DFT results

Si(110), with one H on each top Si atom, etch step (*Si)(*SiH)2SiH + HCl(g) → (*Si)(*SiH)2SiCl + H2(g) (HCl replacing H), 1.25 nm² cell by transition-state theory on RPBE//r2SCAN+rVV10 (remark: r2SCAN+rVV10 missed its lab check on barriers) => common logarithm of the rate in s⁻¹ per empty site for crossing the barrier from the gas at 1 Torr and 25 °C -22.4, common logarithm of the rate in s⁻¹ per empty site for crossing the barrier from the gas at 1 Torr and 250 °C -11.3, common logarithm of the rate in s⁻¹ per empty site for crossing the barrier from the gas at 1 Torr and 600 °C -5.2
hydroxylated α-cristobalite SiO2(101) with 4.9 single silanols per nm², reaction O-SiMe3* + HfCl4 → O-HfCl3* + SiMe3Cl (inhibitor's displacement; following O-H* + SiMe3(NMe2) → O-SiMe3* + HNMe2; the grafted Si is bonded to one O of the surface), surface cell area 1.63 nm² by transition-state theory on ωB97M-V//r2SCAN+rVV10 (remark: not checked against measurements) => lg(r/s⁻¹) per free surface site, gas → TS, 1 Torr, 200 °C -9.0, lg(r/s⁻¹) per free surface site, gas → TS, 1 Torr, 300 °C -7.6, lg(r/s⁻¹) per free surface site, gas → TS, 1 Torr, 400 °C -6.5, log₁₀ of the first-order rate constant for reaction from the adsorbed state, in s⁻¹, at 100 °C -13.8, log₁₀ of the first-order rate constant for reaction from the adsorbed state, in s⁻¹, at 200 °C -8.5, log₁₀ of the first-order rate constant for reaction from the adsorbed state, in s⁻¹, at 300 °C -5.0